Simulation summary

adsorbate-free Co (0001) facet, C atom (in CH3; bonded to 3 H, and to 3 Co of the surface) of the adsorbed product of the step GaMe3 → GaMe2* + Me*, coverage 1.19 × 10¹⁴ cm⁻²
functional: PBEsol ΔSCF on r2SCAN+rVV10 geometries
remark: not checked against measurements; the product may have lower forms
ΔBE(C 1s) vs. C bonded to 3 H and Ga in GaMe3(g) (adsorbate-free surface work function added): -0.64 eV

bare Ru(0001), C atom (in C7H9; bonded to 3 H and C) of the adsorbed product of the step Ru(EtCp)2 → Ru(EtCp)* + EtCp*, coverage 0.99 per nm²
functional: PBEsol ΔSCF on r2SCAN+rVV10 geometries
remark: not checked against measurements; the product may have lower forms
core-level C 1s binding-energy shift (relative to C bonded to 3 H and C in gaseous Ru(EtCp)2, after adding the adsorbate-free surface's work function): -0.24 eV

OH-terminated bixbyite Y2O3(111) with a bridging OH density of 3.1 nm⁻², C atom (in C5HF6O2; bonded to O and 2 C; one of 2 alike) of reacted hexafluoroacetylacetone (enol) (split into C5HF6O2 (on Y) and H (on O)), coverage 0.52 × 10¹⁴ cm⁻²
functional: HSE06 ΔSCF on r2SCAN+rVV10 geometries
remark: not checked against measurements; other products may be lower; less sure, as electrons probably drifted into a level that the hole pulls down
core-level C 1s binding-energy shift (relative to C bonded to O and 2 C in gaseous Hhfac, a mean over 2 such atoms): -2.45 eV

clean amorphous Al2O3, C atom (in C2H6In; bonded to 3 H and In; one of 2 alike) of reacted InMe3 (split into C2H6In (on O) and CH3 (on Al)), coverage 0.90 × 10¹⁴ cm⁻²
functional: r2SCAN ΔSCF on r2SCAN+rVV10 geometries
remark: not checked against measurements; one small patch, and a learned potential made the glass; other products may be lower
C 1s binding energy shift with respect to C bound to 3 H and one In in gaseous trimethylindium: 0.02 eV
initial-state term of the C 1s BE shift, ref. C bonded to 3 H and In in gaseous InMe3: 0.85 eV
screening contribution to the C 1s binding-energy shift relative to C bonded to 3 H and In in trimethylindium vapour: -0.83 eV

α-cristobalite SiO2(101) surface with 4.9 single silanol groups per nm², C atom (in C8H19HfN2; bonded to 3 H and C; one of 4 alike) of the adsorbed product of the step O-Hf(NEt2)3* → O-Hf(NEt2)(NEtCHMe)* + HNEt2 (earlier: Hf(NEt2)4 binds at O-H and loses NEt2 as HNEt2), coverage 0.61 × 10¹⁴ cm⁻²
functional: PBEsol ΔSCF on r2SCAN+rVV10 geometries
remark: not checked against measurements; the product may have lower forms
core-level C 1s binding-energy shift (relative to C bonded to 3 H and C in gaseous Hf(NEt2)4): -0.11 eV

4H-SiC [P6_3mc], Co_Si, 4H polytype, charge +1, on the Si site with 4 C at 1.89 to 1.90 Å, atom: C with 1 Co at 1.88 Å and 3 Si at 1.91 Å, 1.9 Å from the defect
functional: r2SCAN ΔSCF
remark: such values missed their lab check
C 1s core-level shift relative to the same site in the perfect crystal: 0.77 eV
C 1s core-level binding energy shift relative to the average over C sites in the perfect crystal: 0.80 eV
initial-state C 1s binding-energy shift with respect to the corresponding site in the pristine crystal: 1.29 eV
final-state term of the C 1s CLS (referenced to the equivalent site in the defect-free bulk): -0.52 eV

MgO(100) (clean surface), C atom (in C5HF6O2; bonded to H and 2 C) of reacted hexafluoroacetylacetone (enol) (split into C5HF6O2 (on Mg) and H (on O)), coverage 0.71 × 10¹⁴ cm⁻²
functional: HSE06 ΔSCF on r2SCAN+rVV10 geometries
remark: not checked against measurements; other products may be lower; less sure, as electrons probably drifted into a level that the hole pulls down
chemical shift ΔEb of the C 1s binding energy relative to the C site bonded to H and 2 C in gas-phase hfacH: -2.33 eV

pristine (-111) facet of m-ZrO2, C atom (bonded to 3 H and N; C-N 1.45 Å; one of 7 alike) of intact adsorbed Zr(NMe2)4, coverage 0.75 × 10¹⁴ cm⁻²
functional: HSE06 ΔSCF on r2SCAN+rVV10 geometries
remark: not checked against measurements; at best metastable, as a reacted form is lower
ΔBE C 1s vs. isolated Zr(NMe2)4 molecule (C bonded to 3 H and N, 8-atom average): -0.46 eV

anatase TiO2(001) hydroxylated to 4.7 terminal OH groups/nm², C atom (bonded to 2 H, C and Si) of intact adsorbed Si(nPr)Cl3, coverage 0.78 × 10¹⁴ cm⁻²
functional: HSE06 ΔSCF on r2SCAN+rVV10 geometries
remark: not checked against measurements; the real surface's full reconstruction is left out
core-level C 1s binding-energy shift (relative to C bonded to 2 H, C and Si in gaseous Si(nPr)Cl3): -1.08 eV

adsorbate-free Mo (110) facet, C atom (bonded to 3 H and F) of intact adsorbed CH3F, coverage 0.89 × 10¹⁴ cm⁻²
functional: r2SCAN ΔSCF on r2SCAN+rVV10 geometries
remark: not checked against measurements
vacuum-referenced C 1s BE shift (adsorbate-free substrate's work function added) from the gas-phase CH3F value for C with bonds to 3 H and F: -1.87 eV
initial-state part of the C 1s shift (relative to C bonded to 3 H and F in gaseous CH3F, after adding the adsorbate-free surface's work function): 1.18 eV
final-state (screening) part of the C 1s shift (relative to C bonded to 3 H and F in gaseous CH3F, after adding the adsorbate-free surface's work function): -3.05 eV

Si(100)-(2×1) with two Br atoms per dimer, one at each end, C atom (in CH3; bonded to 3 H, and to Si of the surface) of reacted GaMe3 (split into C2H6BrGa (with Br from the slab, with no bond to the surface) and CH3 (on Si)), coverage 0.85 × 10¹⁴ cm⁻²
functional: r2SCAN ΔSCF on r2SCAN+rVV10 geometries
remark: not checked against measurements; other products may be lower
C 1s core-level shift (CLS) referenced to C with 3 H and one Ga as bonded neighbors in the free TMGa molecule: -0.61 eV
ground-state (initial-state) contribution to the C 1s CLS relative to C bonded to 3 H and Ga in gas-phase GaMe3: 1.37 eV
ΔEFS for C 1s relative to C bonded to 3 H and Ga in gaseous GaMe3: -1.98 eV

monoclinic HfO2(-111) hydroxylated to 2.3 bridged and 2.3 terminal OH groups/nm², C atom (in C12H29N3Ta; bonded to N and 3 C) of the adsorbed product of the step O-H* + Ta(NtBu)(NEt2)3 → O-Ta(NtBu)(NEt2)2* + HNEt2, coverage 0.76 × 10¹⁴ cm⁻²
functional: PBEsol ΔSCF on r2SCAN+rVV10 geometries
remark: not checked against measurements; the product may have lower forms
core-level C 1s binding-energy shift (relative to C bonded to N and 3 C in gaseous Ta(NtBu)(NEt2)3): -0.20 eV

adsorbate-free β-Si3N4(10-10), C atom (bonded to 2 H, C and S) of intact adsorbed EtSH, coverage 0.76 × 10¹⁴ cm⁻²
functional: r2SCAN ΔSCF on r2SCAN+rVV10 geometries
remark: not checked against measurements; less sure, as electrons probably drifted into a level that the hole pulls down
core-level binding-energy shift of C 1s with respect to C bonded to 2 H, C and S in EtSH vapor: 0.62 eV
final-state (screening) part of the C 1s shift (relative to C bonded to 2 H, C and S in gaseous EtSH): -1.31 eV

adsorbate-free Ir (111) facet, C atom (bonded to 2 H, N and C; C-N 1.46 Å, C-C 1.52 Å) of intact adsorbed Zr(NEtMe)4, coverage 0.63 × 10¹⁴ cm⁻²
functional: PBEsol ΔSCF on r2SCAN+rVV10 geometries
remark: not checked against measurements
core-level C 1s binding-energy shift (relative to C bonded to 2 H, N and C in gaseous Zr(NEtMe)4, after adding the adsorbate-free surface's work function): -0.42 eV

adsorbate-free Pt (111) facet, C atom (in C9H15Pt; bonded to H, 2 C and Pt; one of 2 alike) of the adsorbed product of the step Pt(MeCp)Me3 → C9H15Pt* + H* (Pt(MeCp)Me3 dissociates at a C-H bond of the ring's methyl), coverage 0.94 × 10¹⁴ cm⁻²
functional: r2SCAN ΔSCF on r2SCAN+rVV10 geometries
remark: not checked against measurements; the program warned about the relaxation's electronic state; the product may have lower forms
core-level C 1s binding-energy shift (relative to C bonded to H, 2 C and Pt in gaseous Pt(MeCp)Me3, which has several such atoms, after adding the adsorbate-free surface's work function): 0.20 eV
initial-state part of the C 1s shift (relative to C bonded to H, 2 C and Pt in gaseous Pt(MeCp)Me3, which has several such atoms, after adding the adsorbate-free surface's work function): 2.50 eV
final-state (screening) part of the C 1s shift (relative to C bonded to H, 2 C and Pt in gaseous Pt(MeCp)Me3, which has several such atoms, after adding the adsorbate-free surface's work function): -2.30 eV

adsorbate-free Cu (100) facet, C atom (bonded to 3 F and C; one of 2 alike) of intact adsorbed hexafluoroacetylacetone (enol), coverage 0.99 × 10¹⁴ cm⁻²
functional: r2SCAN ΔSCF on r2SCAN+rVV10 geometries
remark: not checked against measurements
core-level C 1s binding-energy shift (relative to C bonded to 3 F and C in gaseous Hhfac, a mean over 2 such atoms, after adding the adsorbate-free surface's work function): -2.93 eV
initial-state part of the C 1s shift (relative to C bonded to 3 F and C in gaseous Hhfac, a mean over 2 such atoms, after adding the adsorbate-free surface's work function): -0.60 eV
final-state (screening) part of the C 1s shift (relative to C bonded to 3 F and C in gaseous Hhfac, a mean over 2 such atoms, after adding the adsorbate-free surface's work function): -2.33 eV

SiO2/4H-SiC(1-100), C atom (bonded to 4 Si at 1.84 to 1.91 Å; 3.2 Å from the defect's centre; 1.9 Å into the 4H-SiC from the interface) at a C vacancy (charge -2; 3.7 Å into the 4H-SiC from the interface) in a stack
functional: r2SCAN ΔSCF on HSE06 geometries
remark: atoms' shifts narrowly missed their lab check; one small model of the interface
EB(C 1s) − ⟨EB⟩(C 1s inside defect-free 4H-SiC): -0.98 eV

adsorbate-free W (110) facet, C atom (in C12H30MoN4; bonded to N and 3 C; one of 2 alike) of reacted Mo(NtBu)2(NMe2)2 (split into C10H24MoN3 (on W) and C2H6N (on W)), coverage 0.67 × 10¹⁴ cm⁻²
functional: RPBE ΔSCF on r2SCAN+rVV10 geometries
remark: not checked against measurements; other products may be lower
core-level C 1s binding-energy shift (relative to C bonded to N and 3 C in gaseous Mo(NtBu)2(NMe2)2, after adding the adsorbate-free surface's work function): -0.38 eV

Cu2O(111) (clean surface), C atom (bonded to H and 2 C, and to Cu of the surface) of intact adsorbed hexafluoroacetylacetone (enol), coverage 0.81 × 10¹⁴ cm⁻²
functional: PBEsol ΔSCF on r2SCAN+rVV10 geometries
remark: not checked against measurements; another termination may be more stable; the surface is metastable, as it has a lower form; includes a rearrangement of the slab; at best metastable, as a reacted form is lower
chemical shift ΔEb of the C 1s binding energy relative to the C site bonded to H and 2 C in gas-phase hfacH: -2.12 eV

adsorbate-free Rh (111) facet, C atom (in C5H7CuO2; bonded to O and 2 C; one of 2 alike) of the adsorbed product of the step Cu(acac)2 → Cu(acac)* + acac*, coverage 1.01 × 10¹⁴ cm⁻²
functional: PBEsol ΔSCF on r2SCAN+rVV10 geometries
remark: not checked against measurements; the product may have lower forms
XPS chemical shift of C 1s vs. C bonded to 4 H in CH4(g) (adsorbate-free surface work function added): 0.38 eV

In0.5Ga0.5As(110) (clean surface), C atom (bonded to 3 F and C; one of 2 alike) of intact adsorbed hexafluoroacetylacetone (enol), coverage 0.69 × 10¹⁴ cm⁻²
functional: HSE06 ΔSCF on r2SCAN+rVV10 geometries
remark: not checked against measurements; the alloy is an ordered stand-in; less sure, as electrons probably drifted into a level that the hole pulls down
core-level shift of C 1s with respect to the C bonded to 3 F and C in gaseous hexafluoroacetylacetone, averaged over 2 such atoms: -2.29 eV

(2×1)-reconstructed Si0.5Ge0.5(100) with each dimer atom capped by a single H, C atom (in C2H5Zn; bonded to 3 H and C) of the adsorbed product of the step Si-H* + ZnEt2 → Si-ZnEt* + C2H6, coverage 0.82 × 10¹⁴ cm⁻²
functional: HSE06 ΔSCF on r2SCAN+rVV10 geometries
remark: not checked against measurements; one random arrangement of the alloy; the product may have lower forms
ΔBE(C 1s) relative to the C bonded to 3 H and C in gaseous diethylzinc: -1.12 eV

(0001) surface of AlN with three fluorine atoms for every four outermost aluminum atoms, C atom (bonded to 2 O and C) of intact adsorbed acetic acid, coverage 1.00 × 10¹⁴ cm⁻²
functional: PBEsol ΔSCF on r2SCAN+rVV10 geometries
remark: not checked against measurements; the slab has an unscreened polarization field; a bond of the surface opens; less sure, as electrons probably drifted into a level that the hole pulls down
ΔEB(C 1s) relative to C coordinated by 2 O and one C in AcOH gas: 1.18 eV

(OH + H)/Ge(100)-(2×1) (one pair per dimer, all OH on one side of the row), C atom (in C9H17N2Zr; bonded to H, 2 C and Zr; one of 5 alike) of the adsorbed product of the step O-H* + ZrCp(NMe2)3 → O-Zr(C5H5)(NMe2)2* + HNMe2, coverage 0.78 × 10¹⁴ cm⁻²
functional: HSE06 ΔSCF on r2SCAN+rVV10 geometries
remark: not checked against measurements; the product may have lower forms
ΔEB(C 1s) relative to C(H, 2 C, Zr) in gaseous ZrCp(NMe2)3: -0.46 eV